Ga3BP4 in Pmm2, No. 25; PBEsol; bulk modulus 98 GPa
VFeB2 in Amm2, No. 38, at 10 GPa; HSE06; net magnetic moment 0.7 μB per atom